Simulation summary

r2SCAN meta-GGA gives tetragonal VPt8 intermetallic in I4/mmm (temperature: 300 K) a median MFP of heat-carrying phonons of 12 nm, a κ-weighted median phonon speed of 1.8 km/s and a median relaxation time of heat-carrying phonons of 5.8 ps.

HSE06 + spin-orbit coupling gives free carriers (electrons) in monoclinic HgPdP2O7 in C2/c a peak thermoelectric power factor per relaxation time at 300 K of 9.8 ×10¹⁰ W/(m K² s), a peak thermoelectric power factor per relaxation time at 600 K of 18 ×10¹⁰ W/(m K² s) and a peak thermoelectric power factor per relaxation time at 900 K of 21 ×10¹⁰ W/(m K² s).

HSE06 + spin-orbit coupling predicts that Hf2TiPd4As4 in Pm has a Seebeck coefficient S of the undoped material at 300 K of 2 μV K⁻¹, a Seebeck coefficient S of the undoped material at 600 K of 9 μV K⁻¹ and a Seebeck coefficient S of the undoped material at 900 K of 14 μV K⁻¹.

r2SCAN meta-GGA gives tetragonal ScZnAl2 intermetallic in P4/mmm a resistivity at 300 K with current parallel to a of 7.7 μΩ·cm and a ρ (I ∥ c) at 300 K of 7.1 μΩ·cm.

r2SCAN + spin-orbit coupling predicts that electrons in Mg6TiO8 in Fm-3m has a Seebeck coefficient α for a doping density of 1e+18/cm³ at 600 K of -847 μV K⁻¹, a Seebeck coefficient α for a doping density of 1e+19/cm³ at 600 K of -649 μV K⁻¹, a Seebeck coefficient α for a doping density of 1e+20/cm³ at 600 K of -450 μV K⁻¹ and a Seebeck coefficient α for a doping density of 1e+21/cm³ at 600 K of -252 μV K⁻¹.

HSE06 + spin-orbit coupling gives holes in BiN2F3 in P21/m a peak thermoelectric power factor per relaxation time at 300 K of 13 ×10¹⁰ W/(m K² s), a peak thermoelectric power factor per relaxation time at 600 K of 21 ×10¹⁰ W/(m K² s) and a peak thermoelectric power factor per relaxation time at 900 K of 27 ×10¹⁰ W/(m K² s).

r2SCAN meta-GGA predicts that tetragonal GdSF in P4/nmm has a formation enthalpy of -3.31 eV/atom.

r2SCAN meta-GGA predicts that orthorhombic strontium zinc oxide SrZnO2 in Pnma has a per-axis u_rms of O at T = 0 K of 5.9 pm, a per-axis u_rms of O at T = 300 K of 8.6 pm, a per-axis u_rms of Zn at T = 0 K of 4.1 pm, a per-axis u_rms of Zn at T = 300 K of 7.7 pm, a per-axis u_rms of Sr at T = 0 K of 3.9 pm and a per-axis u_rms of Sr at T = 300 K of 7.8 pm.